DFT results

1. amorphous indium-gallium oxide (1:1 In:Ga), 36 In atoms, non-defective cell, melt-quench realization 8: r2SCAN (remark: such values missed their lab check, which had only other elements; a learned potential made the glass) absolute indium-115 quadrupolar coupling C_Q averaged over all indium atoms 228 MHz, mean absolute value of C_Q (e²qQ/h) for ¹¹⁵In in the 17 InO5 polyhedra 239 MHz, mean absolute value of C_Q (e²qQ/h) for ¹¹⁵In in the 18 InO6 polyhedra 222 MHz